{"formula": "ZrSiC2", "sg": "P3m1, #156", "case": "-1.5% biaxial strain parallel to (0001)", "xc": "PBEsol", "G_VRH [GPa]": 46.60, "isotropic Young's modulus in the Voigt–Reuss–Hill (VRH) scheme [GPa]": 128.3, "c11 [GPa]": 289.4, "c12 [GPa]": 93.70, "c13 [GPa]": 135.1}
{"formula": "nickeline (NiAs)", "xc": "PET-OMAD-S (machine-learned potential)", "G_VRH [GPa]": 42.76, "isotropic Young's modulus in the Voigt–Reuss–Hill (VRH) scheme [GPa]": 116.6, "c11 [GPa]": 190.1, "c12 [GPa]": 126.0, "c13 [GPa]": 110.9, "c33 [GPa]": 211.5}
{"formula": "B2AsBi", "sg": "P-4m2", "xc": "PBEsol", "G_VRH [GPa]": 86.77, "isotropic Young's modulus in the Voigt–Reuss–Hill (VRH) scheme [GPa]": 204.6, "c11 [GPa]": 237.0, "c12 [GPa]": 20.61, "c13 [GPa]": 60.07}
{"formula": "FeAg3", "sg": "Pm-3m", "xc": "EAM (force field)", "remark": "not the ground state", "G_VRH [GPa]": 46.62, "isotropic Young's modulus in the Voigt–Reuss–Hill (VRH) scheme [GPa]": 125.1, "highest Γ-point phonon frequency of the simulation cell [cm^-1]": 204.7, "mixing energy relative to Ag and Fe in the Fm-3m structure [meV/atom]": -14.67, "ν (Hill average)": 0.342, "longitudinal sound velocity v_l (polycrystalline) [km s⁻¹]": 4.438}
{"formula": "Ti3CdC", "sg": "Pm-3m, #221", "xc": "PET-OMat-S (machine-learned potential)", "G_VRH [GPa]": 97.85, "isotropic Young's modulus in the Voigt–Reuss–Hill (VRH) scheme [GPa]": 238.3, "c11 [GPa]": 292.6, "c12 [GPa]": 64.82, "c44 [GPa]": 88.41, "ν (Hill average)": 0.218}
{"formula": "O3-NaRhO2", "sg": "R-3m", "xc": "PET-OMAD-S (machine-learned potential)", "G_VRH [GPa]": 67.48, "isotropic Young's modulus in the Voigt–Reuss–Hill (VRH) scheme [GPa]": 171.4, "c11 [GPa]": 270.6, "c12 [GPa]": 98.14, "c13 [GPa]": 70.76, "c33 [GPa]": 152.0}
{"formula": "NaLiSe", "sg": "F-43m, #216", "xc": "PBEsol", "G_VRH [GPa]": 12.80, "isotropic Young's modulus in the Voigt–Reuss–Hill (VRH) scheme [GPa]": 33.52, "highest Γ-point phonon frequency of the simulation cell [cm^-1]": 334.0, "mixing energy relative to Li2Se and Na2Se in the Fm-3m structure [meV/atom]": 62.13, "ν (Hill average)": 0.309, "longitudinal sound velocity v_l (polycrystalline) [km s⁻¹]": 4.123}
{"formula": "TiRuIrAl", "sg": "F-43m, #216", "xc": "PBEsol", "G_VRH [GPa]": 142.8, "isotropic Young's modulus in the Voigt–Reuss–Hill (VRH) scheme [GPa]": 359.3, "c11 [GPa]": 444.1, "c12 [GPa]": 148.9, "c44 [GPa]": 139.7, "ν (Hill average)": 0.258}